Calculated properties

Compound	Symmetry	Theory	Maximum local spin moment [Bohr magnetons]
Gd3Mn4Co7B4	Cmmm, orthorhombic	PBE+U	7.040